Calculated properties

* InSn3Se4 [P4/mmm]: r2SCAN+rVV10 nearest neighbours (In–Se) 2.97 Å, nearest neighbours (Sn–Se) 2.97 Å